Calculated properties

PBEsol ΔSCF on HSE06 geometries run on non-crystalline ZrO2 layer over a non-crystalline Al2O3 underlayer, Zr atom (bonded to 6 O at 2.05 to 2.60 Å; 2.1 Å from the defect's centre; 1.6 Å into the amorphous ZrO2 from the interface) at an O vacancy (charge 0; 1.8 Å into the amorphous ZrO2 from the interface) in a stack (remark: atoms' shifts narrowly missed their lab check; one small model of the interface) finished: defect-induced shift in the Zr 3d binding energy of the same atom = -1.08 eV, Zr 3d initial-state shift referenced to the same atom without the defect = -0.27 eV, final-state contribution to the Zr 3d core-level shift relative to the same atom without the defect = -0.81 eV